Calculated properties

r²SCAN gives FrTlF2 (space group C2/m) an energy separation between the two highest valence bands of 0.22 eV. r²SCAN gives Al2BaGe2O8 feldspar an energy separation between the two highest valence bands of 0.00 eV. r²SCAN predicts that ordered Cs0.5Na0.5ReO4 (space group No. 164) has an energy separation between the two highest valence bands of 0.05 eV. r²SCAN predicts that BiYSr2O6 (space group No. 12) has an energy separation between the two highest valence bands of 0.07 eV.